Simulation summary

compound & space group & system & experimental value & functional & remark & result \\
\hline
kesterite Cu$_{2}$BeSnSe$_{4}$ & - & - & - & HSE06 & - & computed band gap 1.3 eV \\
LaZn3Al2 & Cmmm & - & - & r2SCAN & - & shear modulus 49 GPa; Young's modulus 122 GPa \\
trigonal Cd$_{2}$I$_{3}$ & P-3m1 & - & - & HSE06 & - & computed least direct gap 2.84 eV \\
hexagonal Y$_{3}$ReC$_{6}$ & P6$_{3}$/m & - & - & r2SCAN & - & formation energy -0.2 eV per atom \\
cubic K$_{2}$S & Fm-3m & P$_\text{S}$ defect & - & r2SCAN+rVV10, against HSE06's band edges & - & defect's donor level, below the conduction-band bottom 2.72 eV; defect's acceptor level, above the valence-band top 2.33 eV; defect's deepest level, from the nearer band edge 1.03 eV \\
LaCoGa & Pnma & - & - & r2SCAN & - & formation energy -0.4 eV per atom \\
NaBa5GeBiO2 & Pnnm & (141) surface & - & r2SCAN & - & surface energy 0.5 J/m² \\
triclinic KB$_{2}$C$_{4}$N & P1 & - & - & r2SCAN+rVV10 & - & density 1.99 g/cm³; cohesive energy 6.59 eV/atom \\
monoclinic TlY$_{16}$BiNi$_{14}$O$_{56}$ & C2/m & - & - & r2SCAN+U & - & formation energy -2.2 eV per atom \\
orthorhombic ZrIr & Pnma & (101) surface & - & PBEsol & - & surface energy 2.0 J/m² \\
orthorhombic Ca$_{7}$Sc$_{2}$O$_{10}$ & Cmcm & - & - & r2SCAN & - & computed band gap 3.8 eV \\
Ti2NbIn2N2 & R3m & - & - & r2SCAN & - & formation energy -1.1 eV per atom \\
(101) CuB2O4 surface & I-4 & - & - & r2SCAN+U & may be polar & surface energy 1.0 J/m² \\
NaLiAl2Te4 & I-4 & - & - & an optimally tuned hybrid (PBE-based, with a spin-orbit correction) & - & computed excess of the least direct gap over the band gap, by the optimally tuned hybrid 0.00 eV \\
PtCuBe2 & P4/mmm & interstitial H & - & r2SCAN & in a cell of 16 atoms & binding energy of one added H atom -0.68 eV; volume that one added H atom takes up 2.7 Å³ \\
spinel Y$_{2}$MgTe$_{4}$ & - & - & - & r2SCAN+rVV10 & - & formation energy -1.5 eV per atom \\
MgCdSi2As4 & I-4 & - & - & r2SCAN+rVV10 & - & formation energy -0.3 eV per atom \\
rhombohedral YHf$_{2}$N$_{2}$ & R-3m & (01-18) surface & - & r2SCAN & - & work function 2.6 eV \\
hexagonal NdThNi$_{4}$ & P6/mmm & - & - & PBEsol & - & shear modulus 23 GPa; Young's modulus 64 GPa \\
orthorhombic InSn$_{2}$Te$_{2}$I & Cmcm & - & - & r2SCAN+rVV10 & - & volume 33 Å³ per atom \\
tetragonal CdSn$_{4}$Te$_{5}$ & I4/m & - & - & r2SCAN+rVV10 & - & bulk modulus 47 GPa \\
monoclinic Ti$_{8}$O$_{15}$ & C2/m & - & - & r2SCAN & - & largest atomic moment 0.26 μB; magnetisation 0.00 T; lead of parallel spins over the best other order -21 meV per magnetic atom \\
rhombohedral Li$_{3}$Ga$_{3}$N$_{4}$ & R3m & - & - & HSE06 & - & computed least direct gap 2.92 eV; density 4.74 g/cm³ \\
monoclinic CuInSe$_{2}$ & C2/m & - & CuInSe2 (chalcopyrite, I-42d): band gap = 1.04 eV (300 K) & r2SCAN+rVV10 & - & computed band gap 0.0 eV \\
rhombohedral RhCu$_{7}$Al$_{6}$ & R3m & V$_\text{Cu}^{0}$ defect & - & r2SCAN & - & change of the net moment by a vacancy 0.00 μB \\
half-Heusler MnIrSb & - & (210) surface & - & r2SCAN & - & surface energy 1.5 J/m² \\
triclinic K$_{11}$CuSi$_{12}$O$_{12}$N$_{12}$ & P1 & - & - & derived from HSE06, and from the study of self-trapping (r2SCAN+rVV10, with the carrier's self-interaction removed), with any spin-orbit correction & - & computed band gap, with any spin-orbit shift, less the depth of the self-trapped hole's level 2.36 eV \\
cubic Zn$_{4}$Be$_{12}$Se$_{15}$ & I-43m & - & - & r2SCAN+rVV10 & - & density 4.69 g/cm³; energy above competing phases 45 meV/atom; cohesive energy 3.87 eV/atom \\
high-pressure (VO)$_{2}$P$_{2}$O$_{7}$ & - & - & - & r2SCAN & - & largest atomic moment 0.71 μB; magnetisation 0.00 T; lead of parallel spins over the best other order -8 meV per magnetic atom \\
cubic Sc$_{8}$Ag$_{4}$Ga$_{3}$Sn & Pm-3m & (211) surface & - & PBEsol & - & surface energy 1.4 J/m² \\
rhombohedral Zn$_{2}$Fe$_{3}$RhO$_{8}$ & R-3m & - & - & r2SCAN+U & - & magnetic moment 0.0 μB per atom \\
paracostibite (CoSbS) & - & (001) surface, spin-paired calculation & - & r2SCAN & - & surface energy 0.8 J/m² \\